- BaAg2Si2 in I4/mmm, -1% biaxial strain in the (110) plane: DFT-PBEsol average DOS within approximately ±0.2 eV of the Fermi level 0.366 states/eV per atom, E_strain 1.735 meV/atom, average in-plane stress (tensile positive) -1.410 GPa
- TiNbS3Te in P3m1, no. 156: AM05+SOC average DOS within approximately ±0.2 eV of the Fermi level 0.775 states/eV per atom
- WMoTi4C4 in Pm, no. 6, +1.5% biaxial strain in the (001) plane: hybrid DFT (HSE06) average DOS within approximately ±0.2 eV of the Fermi level 0.221 states/eV per atom, E_strain 8.476 meV/atom, average in-plane stress (tensile positive) 7.352 GPa
- CoGe in Pnma, no. 62, -1% biaxial strain in the (010) plane: DFT (r2SCAN) average DOS within approximately ±0.2 eV of the Fermi level 0.772 states/eV per atom, E_strain 1.584 meV/atom, average in-plane stress (tensile positive) -1.749 GPa
- CoTeI in Pmmn, no. 59, +1.6% uniaxial strain along [100]: r2SCAN+rVV10 average DOS within approximately ±0.2 eV of the Fermi level 0.336 states/eV per atom, E_strain 2.419 meV/atom, uniaxial stress (tension positive) 1.862 GPa
- InHf3N in Pmmm, no. 47: WC average DOS within approximately ±0.2 eV of the Fermi level 0.654 states/eV per atom
- ZrTiS2Se2 in P-3m1, no. 164, at 6 GPa: r2SCAN+D3(BJ) average DOS within approximately ±0.2 eV of the Fermi level 0.149 states/eV per atom
- GaAl4Pt in P4/mmm, no. 123: rev-vdW-DF2 average DOS within approximately ±0.2 eV of the Fermi level 0.261 states/eV per atom
- Ti2WNbC4 in R3m, no. 160: AM05 average DOS within approximately ±0.2 eV of the Fermi level 0.359 states/eV per atom
- WSi in P213, no. 198: DFT-PBEsol average DOS within approximately ±0.2 eV of the Fermi level 0.579 states/eV per atom
- Sb3GaS4Te2 in Cm, no. 8: DFT-PBEsol average DOS within approximately ±0.2 eV of the Fermi level 0.246 states/eV per atom
- Pd4AuGaP in P4/mmm: DFT-PBEsol (remark: doubtful) average DOS within approximately ±0.2 eV of the Fermi level 0.360 states/eV per atom